Q: What does GGA-PBE give for BaAl2HfO6 [I-42m] (remark: doubtful: it includes the strain energy of another functional's geometry)?
A: The E_f is -3.0 eV per atom.

Task: estimate the DFT-LDA result for rhombohedral InBPAs [R3m, no. 160].
Answer: lowest q = 0 optical phonon frequency ν_opt (minus sign if imaginary) 69.74 cm⁻¹

Task: estimate the r2SCAN+rVV10 result for trigonal WMo3S7Se [P3m1, no. 156] (under biaxial strain of +2% in the (0001) plane, other dimensions fixed) (remark: doubtful: the gap is so narrow that the bands may be inverted).
Answer: electron effective mass m* 0.58 m0

Task: estimate the DFT-LDA result for GeSi2 [I-4m2] (-1% biaxial strain in the (001) plane).
Answer: calculated minimum vertical band gap 0.529 eV

Task: estimate the MACE-MPA-0 (machine-learned potential) result for Al2AsSb [F-43m] (-1.5% biaxial strain in the (001) plane).
Answer: strain energy 2.934 meV/atom and ⟨σ∥⟩ (tension positive) -1.198 GPa

Task: estimate the GGA-PBE result for tetragonal TmMn4Al8 [I4/mmm, no. 139].
Answer: E_f -0.3 eV per atom

Q: What does MACE-MPA-0+D3(BJ) (machine-learned potential) give for monoclinic ZnGe3O7 [C2, no. 5]?
A: The lowest q = 0 optical phonon frequency ν_opt (minus sign if imaginary) is -43.75 cm⁻¹.

Q: What does BLYP give for cubic HfO2 [Fm-3m]?
A: The direction-averaged hole mass mh (harmonic mean) is 0.727 m0.

Task: estimate the HSE result for BiSb3S2Te4 [R3m] (+1.2% biaxial strain in the (001) plane) (remark: doubtful: the gap is so narrow that the bands may be crossed or inverted).
Answer: calculated energy band gap 0.0 eV

Q: What does HSE06+D3(BJ) give for a sheet of In5GaTe2Se4 (+3% biaxial strain in its plane)?
A: The calculated energy band gap is 1.7 eV.

Task: estimate the GGA-PBE result for orthorhombic CrTaO4 [Cmcm, no. 63].
Answer: highest spin moment of any atom 2.791 μB

Task: estimate the GGA-PBEsol result for Al2B2N3Sb [Amm2].
Answer: electronic DOS in a window of about ±0.2 eV centered on the Fermi energy 0.170 states/eV per atom